Calculated properties

intermetallic BaSrPdAg in F-43m, cubic by DFT (PBEsol) => lowest optical phonon at the zone centre (negative if imaginary) 48.13 cm⁻¹, electron-phonon coupling constant λ 0.397, electrons' mean free path at 300 K 6.619 nm
intermetallic Pd2AuAl in P4/mmm, tetragonal by r2SCAN meta-GGA => resistivity times mean free path, ρλ (in the basal plane) 11.64 10⁻¹⁶ Ω m², resistivity times mean free path, ρλ (along c) 9.672 10⁻¹⁶ Ω m²
LiSe8 in C2/m by r2SCAN+D3(BJ) => formation energy -0.1 eV/atom
MgAl2O4 spinel in Fd-3m by PET-OMat-S (machine-learned potential) => mean lattice thermal conductivity at 300 K 29.11 W/(m K), mean lattice thermal conductivity at 300 K with a single isotope of each element 29.49 W/(m K) [experiment: thermal conductivity 0.15 W/(cm K) (spinel, single crystal, 298 K)]
Ga1 In5 P5 Sb1 in Pmm2, orthorhombic by PET-MAD-S 1.6 (machine-learned potential) (remark: without LO-TO splitting) => highest zone-center phonon 338 cm-1
WV2C3 in Amm2 by PET-OMat-S (machine-learned potential) => shear modulus (Hill average) 177.0 GPa, Young's modulus (Hill average) 450.8 GPa, Poisson's ratio (Hill average) 0.274, longitudinal speed of sound in a polycrystal 7.854 km/s, transverse speed of sound in a polycrystal 4.385 km/s, elastic Debye temperature 682.1 K
Cu1 Lu1 O1 S1 in R-3m, rhombohedral by HSE06 hybrid DFT => calculated smallest direct gap 2.675 eV, hole mass (harmonic mean over directions) 0.735 m_e
Sr3BaS4 in Cmmm by MACE-MPA-0 (machine-learned potential) (remark: without LO-TO splitting) => highest zone-center phonon 235 cm-1
Zr2InN MAX phase by r2SCAN meta-GGA => resistivity from phonons at 300 K (in the basal plane) 29.36 μΩ cm, resistivity from phonons at 300 K (along c) 34.55 μΩ cm, electron-phonon coupling constant λ 0.411, electrons' mean free path at 300 K 6.454 nm
SrMgAgSn2 in I-4m2, +3% uniaxial strain along [001] by DFT (PBEsol) => density of states within about 0.2 eV of the Fermi level 0.226 states/eV per atom, energy relative to the unstrained cell 5.251 meV/atom, uniaxial stress, positive in tension 2.115 GPa
NbNi2 in Cmcm, +1.6% biaxial strain in the (001) plane by HSE06 hybrid DFT => density of states within about 0.2 eV of the Fermi level 0.353 states/eV per atom
As1 Lu2 O8 V1 in I-4m2, tetragonal by r2SCAN+D3(BJ)-ATM => electron effective mass 2.15 m_e